Computed values

trigonal Ag2BaS2(0001) with a hexagonal WN(0001) overlayer was studied in r2SCAN+rVV10, where its shortest distance across equals 2.25 Å and its interface dipole equals 1.03 eV.

Pnma LaCrO3(110) on P42/mnm TiO2(101) was studied in r2SCAN+rVV10, where its work of separation equals 2.17 J/m², its shortest distance across equals 1.88 Å and its interface dipole equals -1.54 eV.

Within r2SCAN+rVV10, P21/c LaVO4(001) on Pnma CaH2(100) is found to have a work of separation of 1.07 J/m², a shortest distance across of 2.26 Å and an interface dipole of 0.00102 eV.

a vertical BiTeCl/SnSe2 heterostructure of monolayers was studied in r2SCAN+rVV10, where its binding energy equals 10.3 meV/Å², its spacing equals 3.32 Å and its interface dipole equals -0.0176 eV.

orthorhombic Pt2Ge3(100) with an orthorhombic YSi(111) overlayer was studied in r2SCAN+rVV10, where its work of separation equals 2.55 J/m², its shortest distance across equals 2.35 Å and its contact potential equals -0.949 eV.

Within r2SCAN+rVV10, monoclinic MoO2(100) with a rhombohedral PdCoO2(0001) overlayer is found to have a work of separation of 2.97 J/m², a shortest distance across of 1.98 Å and a contact potential of 0.192 eV.

Within r2SCAN+rVV10 with HSE06 band edges, CrB-type TaB(010) deposited on cubic KCl(100) (remark: this method failed a lab check: a barrier's change between two metals on one substrate) is found to have an electron barrier of 1.48 eV and a hole barrier of 5.12 eV.

Within r2SCAN+rVV10 with HSE06 band edges, rock-salt NbN(100) deposited on trigonal Te(10-10) (remark: this method failed a lab check: a barrier's change between two metals on one substrate) is found to have an electron barrier of 0.416 eV and a hole barrier of -0.00473 eV.

Within r2SCAN+rVV10, monoclinic Ba2Bi2O5(100) with an orthorhombic ScAlN2(100) [wurtzite (11-20)] overlayer is found to have a work of separation of 1.05 J/m², a shortest distance across of 1.79 Å and an interface dipole of 0.861 eV.

P-3m1 SrMg2Sb2(0001) on Pnma SrHfO3(010) was studied in r2SCAN+rVV10 with HSE06 band edges, where its valence offset (film less substrate) equals 3.95 eV and its conduction offset (film less substrate) equals -0.502 eV.

monoclinic ScTaO4(11-1) with a hexagonal ZnS(10-10) [4H polytype] overlayer was studied in r2SCAN+rVV10 with HSE06 band edges, where its valence offset (film less substrate) equals 2.19 eV and its conduction offset (film less substrate) equals -0.157 eV.

Within r2SCAN+rVV10, orthorhombic La3TaO7(001) with a yellow TlI(001) overlayer is found to have a work of separation of 0.665 J/m², a shortest distance across of 2.50 Å and an interface dipole of 1.74 eV.

Pm-3m MgAg(110) on I4/mcm Mo5Si3(100) was studied in r2SCAN+rVV10, where its work of separation equals 2.65 J/m², its shortest distance across equals 2.67 Å and its contact potential equals -0.170 eV.

Within r2SCAN+rVV10 with HSE06 band edges, tetragonal GeO2(100) with a cubic GaN(100) overlayer is found to have a valence offset (film less substrate) of 1.22 eV and a conduction offset (film less substrate) of 0.477 eV.

cubic Sc4C3(100) with a tetragonal TiAl(001) overlayer was studied in r2SCAN+rVV10, where its shortest distance across equals 1.98 Å.

the GeSn (Sn content 12.5%)/Si0.34375Ge0.5625Sn0.09375 interface on a (001) Ge0.9Sn0.1 substrate was studied in HSE06 + spin-orbit coupling, where its electron barrier from the first layer into the second equals 0.127 eV, its hole barrier from the first layer into the second equals 0.234 eV, its calculated first layer's gap equals 0.280 eV and its calculated second layer's gap equals 0.641 eV.

a ZrSi/AlP(001) Schottky junction was studied in r2SCAN with HSE06 band edges (remark: this method failed a lab check: a barrier's change between two contacts on one III–V crystal; this method failed a lab check: a barrier's change between two nitrides or other such compounds on Si or Ge), where its electron barrier equals 0.339 eV and its hole barrier equals 1.92 eV.

Within r2SCAN+rVV10 with HSE06 band edges, R-3c GaF3(10-14) on Pn-3m Ag2O(100) is found to have a valence offset (film less substrate) of -4.84 eV and a conduction offset (film less substrate) of 1.89 eV.

P-6m2 GaSe(0001) on P4/nmm SnO(001) was studied in r2SCAN+rVV10, where its work of separation equals 0.197 J/m², its shortest distance across equals 3.90 Å and its interface dipole equals -0.0207 eV.

Within r2SCAN+rVV10, cubic BP(110) with a B2 PrCd(110) overlayer is found to have a shortest distance across of 2.50 Å and an interface dipole of -1.98 eV.

single-layer α-In2Se3 (tetrahedral In down) on a Pd(111) electrode was studied in r2SCAN+rVV10, where its unrelaxed work of separation equals 1.14 J/m², its spacing equals 2.27 Å, its work function of the contact equals 5.39 eV and its change of vacuum level on adding the sheet equals 0.572 eV.

Within r2SCAN+rVV10, Fm-3m Pd(110) on F-43m BAs(110) (remark: this method failed a lab check: work of separation) is found to have a work of separation of 2.75 J/m².

Within r2SCAN+rVV10, orthorhombic Ba2ZnAs2(110) with a cementite-type Cr3C(001) overlayer (remark: this method failed a lab check: work of separation) is found to have a work of separation of 1.44 J/m².

a PdIn/InAs(001) Schottky junction was studied in r2SCAN with HSE06 band edges (remark: this method failed a lab check: a barrier's change between two contacts on one III–V crystal; this method failed a lab check: a barrier's change between two nitrides or other such compounds on Si or Ge), where its electron barrier equals -0.299 eV and its hole barrier equals 0.548 eV.

Cu(001) on β-gallia-type Ga2O3(100) was studied in r2SCAN+rVV10, where its spacing equals 2.23 Å.

Within r2SCAN+rVV10, hexagonal WS2(0001) with a cubic TaN(100) overlayer is found to have a shortest distance across of 2.71 Å and an interface dipole of -1.24 eV.

Within r2SCAN+rVV10, cubic GaAs(111)B with a rhombohedral Sb2Te2Se(0001) overlayer is found to have a work of separation of 0.343 J/m², a shortest distance across of 2.67 Å and an interface dipole of -0.774 eV.

Within r2SCAN+rVV10, cubic ThN(100) with a face-centered cubic Th(100) overlayer is found to have a work of separation of 2.78 J/m², a shortest distance across of 2.54 Å and a contact potential of 0.764 eV.

Within r2SCAN+rVV10, cubic SrTiO3(110) with a tetragonal ScVO4(101) overlayer is found to have a work of separation of 1.19 J/m², a shortest distance across of 1.99 Å and an interface dipole of 0.112 eV.

cubic BaO(100) with a cubic AlAs(110) overlayer was studied in r2SCAN+rVV10 with HSE06 band edges, where its valence offset (film less substrate) equals 1.59 eV and its conduction offset (film less substrate) equals 0.339 eV.

Within r2SCAN+rVV10, PtTe2 on Bi2Te3 (remark: unreliable, as it has next to no gap) is found to have a binding energy of 14.7 meV/Å², a spacing of 3.62 Å and an interface dipole of -0.0552 eV.

Within r2SCAN+rVV10 with HSE06 band edges, single-layer antimonene on a Bi(0001) electrode (remark: this method failed a lab check: a barrier's change between two contacts, against spectra) is found to have an electron barrier of 0.537 eV and a hole barrier of 0.933 eV.